Crystal	Space group	Method	Result
CaCoV3O10	P-1	r²SCAN	net magnetization 0.00 μB/atom
WNiCuAl	#99	PET-OMat-S (machine-learned potential)	elastic tensor component C44 141.1 GPa; VRH Poisson's ratio 0.303; polycrystalline longitudinal sound velocity 5.263 km s⁻¹; shear sound speed (polycrystalline) 2.796 km s⁻¹; elastic Debye temperature θ_D 395.5 K